Formula, Symmetry, Case, Theory, Remark, Result
"Sc,Ta-codoped polar orthorhombic ZrO2 (Pca2₁) with 12.5% Sc and 12.5% Ta on the cation sites", -, "σ = 0, Zr24Sc4Ta4O64 SQS (one configuration), homogeneous P reversal through P4_2/nmc", r2SCAN+rVV10, this method missed its lab check; real films switch at far lower fields, intrinsic Ec from the steepest slope of the path (forward) 10.4 MV/cm; intrinsic Ec from the steepest slope of the path (backward) 13.4 MV/cm
HCl + Si(OH)(NH2)2(NHSiH3) reaction yielding SiH3(NH2) + SiCl(OH)(NH2)2 in water, -, "undissociated species, c = 1 mol/L, pure H2O as implicit solvent only", ωB97M-V/SMD//B3LYP-D4, checked against only a few measurements, G(products) − G(reactants) at 25 °C -40.3 kJ mol⁻¹; ΔE_elec of reaction -37.8 kJ mol⁻¹
"wurtzite GaN (0001) slab model (space group P63mc, 7 cation layers, no substrate)", -, unpassivated, r2SCAN+rVV10, this method missed its lab check, "(d_1,2 − d_bulk)/d_bulk for cation planes numbered from the +P face 1.4 %; (d_2,3 − d_bulk)/d_bulk for cation planes numbered from the +P face -0.4 %; (d_3,4 − d_bulk)/d_bulk for cation planes numbered from the +P face -0.7 %; (d_4,5 − d_bulk)/d_bulk for cation planes numbered from the +P face -0.7 %; (d_5,6 − d_bulk)/d_bulk for cation planes numbered from the +P face -0.4 %; (d_6,7 − d_bulk)/d_bulk for cation planes numbered from the +P face 0.5 %"
an O vacancy near the interface of amorphous HfO2 on amorphous InGaZn4O7, -, "1.8 Å into the amorphous InGaZn4O7 from interface 1, at a site bonded to 1 Ga + 1 In + 2 Zn, Fermi level at the VBM of amorphous InGaZn4O7, against O2 molecules", HSE06 hybrid DFT, one site in one model; not converged with the cell's size; not checked against measurements, "ΔEf, charge state 0 3.32 eV"
InGaZnO4 with an amorphous structure, -, "O atom (bonded to 1 In and 3 Zn; 3.39 Å from the defect) at an O vacancy holding one H (charge +1; as H on metal; the missing O was bonded to 2 In, 1 Ga and 1 Zn; nearest metals In at 2.0 Å, Zn at 2.1 Å, Ga at 2.2 Å, In at 2.8 Å and Zn at 3.2 Å)", r2SCAN meta-GGA, such values missed their lab check; a learned potential made the glass, ¹⁷O quadrupolar coupling constant C_Q 3.66 MHz; asymmetry ηQ of the quadrupole coupling tensor 0.81
bilayer of α-In2Se3 (fourfold side down) on α-In2Se3 (fourfold side up) in AcBbA CbBaC stacking, -, "sites labeled bottom to top, uppercase for anions and lowercase for cations", rev-vdW-DF2, not checked against measurements, energy of the valence band top measured from the vacuum level above -6.473 eV; E_CBM − E_vac (top side) -6.030 eV
"CH2(ads) on θ-CuAl2(001) (Al-term., 4.1 CH3/nm² preadsorbed)", -, surface cell area 1.46 nm², rev-vdW-DF2, the surface itself rearranges, minimum adsorbate–surface C–Al distance 1.98 Å; d(C–H) in the adsorbate 1.10 Å
the gas-phase dissociation AuCl(PF3)⁺ → Au(PF3)⁺ + Cl, -, -, ωB97M-V//ωB97X-D3(BJ), not checked against measurements, energy of dissociation at 0 K 1.44 eV
a-InGaZnO (In:Ga:Zn = 1:3:2), -, "Ga atom (bonded to 4 O; 3.59 Å from the defect) at interstitial H (charge +1; as a hydroxyl; nearest metals Ga at 2.3 Å, Zn at 2.4 Å, Ga at 3.3 Å, Zn at 3.3 Å and Zn at 3.4 Å)", LAK on r2SCAN geometries, such values missed their lab check; a learned potential made the glass, C_Q (e²qQ/h) of ⁷¹Ga -12.8 MHz
gaseous Zn(SiClF2)Cl, -, -, ωB97X-D3(BJ), -, μ 0.21 D
"e + RuO(OH)2 → OH + RuO(OH)+ + 2e (dissociative ionization, gas phase)", -, -, CCSD(T)//ωB97X-D3(BJ), not checked against measurements; some of this molecule's thresholds have a large triples correction; a ground state's spin is unsure, thermochemical reaction threshold ΔE(0 K) 11.67 eV
a-SiO2 after densification, -, "one Cl2 molecule, bottleneck of one cell, ring = 9 Si + 9 O, d(bottleneck center–nearest atom) = 1.83 Å in the unperturbed host, guest–host d_min = 2.48 Å for Cl···O", r2SCAN on r2SCAN+rVV10 geometries, "not checked against measurements; the glass is a bond-switching model; for the intact gas, which may also react with the glass", "bottleneck energy of the easiest permeation path through the glass, relative to the permeant in vacuum 4.37 eV; diffusion barrier (highest point on the lowest-barrier path through the glass, relative to the lowest-energy site) 2.96 eV"
"cyclo[CH2CH2CH2CH2CH2]/TiSi(210) (Si termination, b < c < a)", -, -, detailed balance with unit sticking on rev-vdW-DF2, this method missed its lab check on binding energies, log10 of the rate constant for desorption in s⁻¹ at 200 °C 10.5; log10 of the rate constant for desorption in s⁻¹ at 300 °C 11.4; log10 of the rate constant for desorption in s⁻¹ at 400 °C 12.0
a-InGaZnO (In:Ga:Zn = 3:1:2), -, "O atom (bonded to 1 In and 2 Ga; 3.69 Å from the defect) at an O vacancy holding two H (charge +2; as one H on metal and a hydroxyl; the missing O was bonded to 1 In, 1 Ga and 2 Zn; nearest metals Zn at 1.7 Å, Ga at 2.0 Å, Zn at 2.1 Å, In at 3.0 Å and Ga at 3.4 Å)", r2SCAN meta-GGA, such values missed their lab check; a learned potential made the glass; includes a lasting rearrangement of the glass, ¹⁷O quadrupolar coupling constant C_Q 5.14 MHz; asymmetry ηQ of the quadrupole coupling tensor 0.25
"polar orthorhombic (space group No. 29, Pca2_1) ZrO2 containing Ta on 12.5% of cation sites and compensating cation-site vacancies on 3.12% of cation sites", -, "relaxed lattice parameters and positions (zero stress), one Zr27Ta4O64 SQS, no configurational averaging", r2SCAN meta-GGA, not checked against measurements, mean high-frequency relative permittivity 5.09
"N2 adsorbed on Si0.5Ge0.5(100)-(2×1), with one Cl on each dimer atom", -, "coverage 0.82 per nm², intact", ωB97M-V//r2SCAN+rVV10, not checked against measurements; one random arrangement of the alloy, "electronic adsorption energy ΔE_ads, exothermic negative -0.10 eV"
reaction SiCH2CHCH2* → CH2CHCH2* + Si* on Si-terminated IrSi(011) (axes b < a < c), -, -, harmonic transition-state theory on r2SCAN+rVV10//rev-vdW-DF2, "the same calculation in rev-vdW-DF2 missed its lab check on barriers; only an estimate, as no saddle converged", "log10 of the forward rate constant in s⁻¹ at 200 °C 8.8; log10 of the forward rate constant in s⁻¹ at 300 °C 9.8; log10 of the forward rate constant in s⁻¹ at 400 °C 10.5; 300 °C reverse rate constant per site at unit coverages, log10(k/s⁻¹) 8.3"
α-aluminum oxide, -, "native O interstitial, M_tot = 0 μ_B at q = 0, M_tot = 1 μ_B at q = -1", DD-r2SCAN, one charge is never the lowest (negative U), acceptor ionization energy (0/−1) 5.71 eV; (0/−1) CTL below the CBM 4.44 eV
reaction As(CF3)2(g) → As(CF3)(g) + CF3(g), -, -, PBE0-D3(BJ)//ωB97X-D3(BJ), not checked against measurements, bond dissociation energy at 0 K 2.38 eV
gaseous GaMeF2, -, name: difluoro(methyl)gallium, ωB97M-V without VV10//ωB97X-D3(BJ), -, dipole moment μ 3.68 D
the gas-phase dissociative electron attachment e⁻ + RuF(NH2) → Ru(NH2)⁻ + F, -, -, CCSD(T)//ωB97X-D3(BJ), not checked against measurements; a ground state's spin is unsure, thermochemical reaction threshold ΔE(0 K) 4.21 eV
gaseous PtCp(OH), -, name: (cyclopentadienyl)(hydroxo)platinum, binary-encounter-Bethe (BEB) theory on Hartree-Fock orbitals with an ωB97M-V threshold, not checked against measurements; Hartree-Fock's electronic state may differ from DFT's, ionization rate constant Kiz for Maxwellian electrons at Te = 2 eV 6.2e-16 m³/s; ionization rate constant Kiz for Maxwellian electrons at Te = 3 eV 4.2e-15 m³/s; ionization rate constant Kiz for Maxwellian electrons at Te = 5 eV 2.5e-14 m³/s; ionization rate constant Kiz for Maxwellian electrons at Te = 10 eV 1.2e-13 m³/s
"H atom transfer from adsorbed CH2CH to the Si-terminated Mo5Si3(110) surface, leaving C2H2*", -, -, harmonic transition-state theory on RPBE//rev-vdW-DF2, "the barrier may be too low, as DFT didn't follow the whole path", "log10 of the forward rate constant in s⁻¹ at 200 °C 5.2; log10 of the forward rate constant in s⁻¹ at 300 °C 6.5; log10 of the forward rate constant in s⁻¹ at 400 °C 7.5; 300 °C reverse rate constant per site at unit coverages, log10(k/s⁻¹) 3.3"
a-InGaZnO (In:Ga:Zn = 1:4:1), -, "Ga atom (neighbours O at 1.83, 1.84 and 1.86 Å; nearest metal Zn at 2.81 Å; 1.77 Å from the defect) with the most spin in its sphere at an O vacancy (charge +1; the missing O was bonded to 2 Ga and 1 Zn; nearest metals Zn at 1.8 Å, Ga at 1.8 Å, Ga at 2.3 Å, Zn at 3.5 Å and In at 3.6 Å)", HSE06 on r2SCAN geometries, not checked against measurements; a learned potential made the glass; this method's Ga and In couplings were 30 to 70% too small in two measured radicals; the isotropic part lacks core polarization; this form is never the stable one in HSE06, ⁶⁹Ga isotropic hyperfine coupling constant 1826 MHz; smallest-magnitude principal value of the ⁶⁹Ga hyperfine tensor 1749 MHz; ⁶⁹Ga hyperfine coupling Ayy (intermediate-magnitude principal value) 1751 MHz; principal value of A(⁶⁹Ga) with the largest magnitude 1979 MHz
"H_i defect in amorphous In-Ga-Zn oxide, cation ratio In:Ga:Zn = 3:2:1", -, sample-averaged value, HSE06 + transition-state theory with r2SCAN prefactors, "a learned potential made the glass; the activation energy is too high, to judge by measurements", "activation energy for defect diffusion (charge +1, 100–400 °C) 1.18 eV"
aqueous acid–base equilibrium [MoO2(C2H3O2)(OH)(H2O)2] ⇌ [MoO3(C2H3O2)(H2O)]⁻ + H⁺ + H2O, -, "ligand, in any protonation state: acetate", r2SCAN-D4/SMD//B3LYP-D4 with 12 explicit outer waters, the same calculation in ωB97M-V/SMD missed its lab check; the method's mean absolute error on like measurements is 2.6 log units, acid dissociation exponent at 25 °C 3.0
TS2 structure for aqueous-phase Ge–Sn scission of GeH2(OH)-SnH3 (a molecular model of GeSn) by the HF2⁻ anion, -, "3 further explicit waters, etchant at 1 mol/L, direct path with no adduct; at this point: Ge-F forms and H transfer", ωB97M-V/SMD//B3LYP-D4, -, IAO partial charge of the central Ge 1.22 e; IAO atomic charge on the departing Sn atom -0.14 e; Wiberg bond index of the forming Ge–F bond 0.18
gas-phase dissociation HfMe2⁺ → HfMe⁺ + CH3, -, -, ωB97M-V//ωB97X-D3(BJ), not checked against measurements; spin-contaminated, energy of dissociation at 0 K 2.95 eV
wurtzite-type Al0.75Sc0.25N with gallium substituted on 16.7% of the cation sites, -, "(0001) film, -3% biaxial strain, Al28Sc12Ga8N48 SQS cell, homogeneous polarization switching via the h-BN-like structure", r2SCAN meta-GGA, -, Ps = ΔP/2 along the c axis 135.2 μC/cm²
wurtzite aluminum nitride, "P63mc, No. 186", "C-on-Al substitution, charge +1, defect conc. 1E20 cm-3, w/o free-carrier scattering", PBEsol (partly with r2SCAN force constants) + T-matrix and Boltzmann transport, the same calculation in r2SCAN missed its lab check on dopants that give free carriers, "average phonon-defect relaxation rate 1/τ at 2 THz, mass mismatch only 0.039 ns⁻¹; average phonon-defect relaxation rate 1/τ at 3 THz, mass mismatch only 0.19 ns⁻¹; average phonon-defect relaxation rate 1/τ at 4 THz, mass mismatch only 0.60 ns⁻¹; average phonon-defect relaxation rate 1/τ at 6 THz, mass mismatch only 3.3 ns⁻¹; average phonon-defect relaxation rate 1/τ at 8 THz, mass mismatch only 19 ns⁻¹; average phonon-defect relaxation rate 1/τ at 12 THz, mass mismatch only 62 ns⁻¹"
Si dangling bond (backed by three O) with added H near the interface of SiO2 on Si(110), -, "in the amorphous SiO2, 4.3 Å away from interface 2", HSE06 hybrid DFT, one site in one model; shallow levels aren't counted; a lower structure may be missing, charge state of lowest formation energy over the whole Si band gap 0.00 e
one Rh atom on free-standing graphene with a divacancy whose 4 rim atoms are each terminated by one H, -, -, r2SCAN+rVV10, not checked against measurements; a trap on the path costs more to leave; leaving the opening costs more, cross-layer diffusion barrier starting at the landing site 0.40 eV